BeCdSe2 in I-42d
functional: DFT-PBEsol
lowest Γ-point phonon frequency excluding acoustic modes (imaginary reported as negative): 58.53 cm-1
average ε_∞: 6.975
orientationally averaged refractive index in the long-wavelength limit: 2.641

NaC9H7O7 in P-1, -1.5% [001] uniaxial strain
functional: TASK
calculated minimum direct band gap: 4.011 eV

Rb2TlPO4 in Imm2, on the lattice of K2TlPO4
functional: GW (G₀W₀@r2SCAN)
strong-absorption onset (α = 10 μm⁻¹): 6.218 eV
R(589 nm): 7.393 %
RI at 589 nm: 1.747
589 nm extinction coefficient: 0.000
RI at 193 nm: 2.361
193 nm extinction coefficient: 0.351

Ti3Se2Te4 in P-6m2
functional: DFT-HSE06
remark: doubtful: it includes the strain energy of another functional's geometry
formation energy: -0.86 eV per atom

Sr2InBi5 in I4/mmm
functional: PET-OMat-S (machine-learned potential)
arithmetic mean of the Voigt and Reuss shear moduli: 10.75 GPa
E_Hill: 29.53 GPa
elastic stiffness constant C11: 51.27 GPa
elastic stiffness constant C12: 34.58 GPa
elastic stiffness constant C13: 32.71 GPa
elastic stiffness constant C33: 48.51 GPa

In4GaP4Bi in R3m
functional: DFT-r2SCAN
lattice parameter along the a axis: 4.211 Å
lattice constant c: 52.43 Å
mass density: 5.333 g/cm3
average nearest-neighbor distance ⟨d_NN⟩: 2.538 Å
shortest bond length from P to its first coordination sphere: 2.372 Å
longest P–neighbour distance in the first coordination sphere: 2.575 Å

MgVO3 in Cmcm, -1% biaxial strain in the (010) plane
functional: DSH
largest atomic spin magnetic moment: 1.070 μ_B
median energy of optical transitions: 13.60 eV

Pb2HfNbO6 in P4/mmm
functional: DFT-HSE06
calculated band gap: 0.00 eV

Si5Ge4Sn in Imm2
functional: DFT-r2SCAN
cell volume per atom: 22.4 Å³ per atom

CB4Cl6O in R3m
functional: rMS-RPBEl
calculated minimum direct band gap: 4.567 eV

CsGa6 in Pm-3m
functional: DFT-PBEsol
calculated band gap: 0.00 eV

Hf3NbC2Si2 in P3m1
functional: PET-MAD-S 1.6 (machine-learned potential)
cell volume per atom: 15.0 Å³ per atom

C4H16Cl4FeN2 in P21/c, pressurized to 0.5 GPa
functional: rVV10
lowest Γ-point phonon frequency excluding acoustic modes (imaginary reported as negative): 33.74 cm-1

Lu4FeCd3 in P4/mmm
functional: DFT-r2SCAN
elastic stiffness constant C33: 88.89 GPa
elastic stiffness constant C44: 55.96 GPa
ν (Hill average): 0.290
longitudinal sound speed in the polycrystalline material: 3.451 km s⁻¹
v_t (polycrystal): 1.877 km s⁻¹
Θ_D (elastic): 221.8 K

Ba4Mg4AlGa3 in I4mm, +1.5% uniaxial strain along [110]
functional: DFT-r2SCAN
strain energy: 1.148 meV atom⁻¹
tension-positive uniaxial stress: 0.874 GPa

alpha-WO3 in P4/nmm, +2.25% [001]/[100] shear strain
functional: AM05
strain energy: 1.320 meV atom⁻¹
τ_shear: 1.335 GPa

Mg4In3Sn in P4/mmm
functional: PET-OMat-S (machine-learned potential)
elastic stiffness constant C44: 6.77 GPa
ν (Hill average): 0.390
longitudinal sound speed in the polycrystalline material: 3.360 km s⁻¹
v_t (polycrystal): 1.425 km s⁻¹
Θ_D (elastic): 167.0 K

Y2PdAg in Fm-3m
functional: DFT-HSE06
DOS near E_F (about ±0.2 eV): 0.550 states/eV per atom
average electron speed at the Fermi level: 7.241 10⁵ m/s

AlAuB4 in P6/mmm
functional: DFT-HSE06
cell volume per atom: 9.5 Å³ per atom

NbCo2Ag in Pm-3m
functional: DFT-PBEsol
cell volume per atom: 13.5 Å³ per atom

MoW6 in C2/m, pressurized to 3 GPa
functional: GFN1-xTB (tight binding)
cell volume per atom: 17.1 Å³ per atom

Cd3Zn2STe4 in Cm
functional: DFT-PBEsol
Θ_D (elastic): 193.2 K

Sc2RuAu in Fm-3m
functional: DFT-r2SCAN
cell volume per atom: 17.8 Å³ per atom

Mg3Ag2P2S in P4/mmm, at 16 GPa
functional: PET-OMAD-S (machine-learned potential)
cell volume per atom: 15.2 Å³ per atom

InGa7Te3Se5 in P3m1, under biaxial strain of +3% in the (0001) plane, other dimensions fixed
functional: r2SCAN50
calculated band gap: 2.78 eV

CdHgS2 in P21
functional: DFT-HSE06
mass density: 6.083 g/cm3
average nearest-neighbor distance ⟨d_NN⟩: 2.551 Å
lattice parameter along the a axis: 7.241 Å
b-axis lattice constant: 6.809 Å
lattice constant c: 8.353 Å
lattice angle β of the conventional cell: 90.01 °

MgAu2SiS4 in I-42m
functional: DFT (LDA)
cell volume per atom: 20.5 Å³ per atom

VCrMnGe in F-43m
functional: PET-OMat-S (machine-learned potential)
remark: without LO-TO splitting
highest-frequency Γ mode without LO–TO splitting: 278 cm-1

FeSn4 in P4/mcc
functional: DFT-PBEsol
remark: doubtful
DOS near E_F (about ±0.2 eV): 0.446 states/eV per atom

Ag2Se in Cmcm, on the lattice of Ag2S
functional: DFT-PBEsol
electron band mass: 0.14 m0
expt.: unstrained Ag2Se (P212121): electron mass 0.12 m_e

Cr2OSeBr2 in Pmmn, pressurized to 1 GPa
functional: rVV10
net magnetic moment μ: 1.00 Bohr magnetons per atom

Cs2KSnOF5 in I4mm, -1.6% [110] uniaxial strain
functional: DFT-HSE06
average Poisson strain: 0.441 %